Simulation summary

[DFT-PBEsol] ZrSiN2F2, thin (010)-oriented layer, ~7 Å thick, indexed on the ordered crystal's axes, outermost F replaced by Br: mean NN distance = 1.817 Å, thickness d from the bottommost to the topmost atom = 8.739 Å, substituent–host NN distance in the slab = 2.408 Å
[DFT-PBE] ScVSi2(100) surface (Pmn21, no. 31), t_film = 3.6 Å: mean NN distance = 2.483 Å, z_max − z_min of the slab's atomic positions = 2.207 Å, shortest interatomic contact = 2.402 Å
[DFT-PBE] iron diantimonide, thin (010)-oriented layer, thickness ≈ 10 Å, P substituted for the outermost Sb: mean NN distance = 2.362 Å, thickness d from the bottommost to the topmost atom = 7.074 Å, substituent–host NN distance in the slab = 2.126 Å
[DFT-PBEsol] Cd2PCl(11-20) surface (R3m, no. 160), t_film = 8.6 Å: mean NN distance = 2.486 Å, z_max − z_min of the slab's atomic positions = 7.388 Å, shortest interatomic contact = 2.409 Å